Simulation summary

r²SCAN run on monoclinic Sr3MoN4 (C2/c, #15), (100) surface, N termination above N and Sr, from the bulk band edges finished: electron affinity = 2.1 eV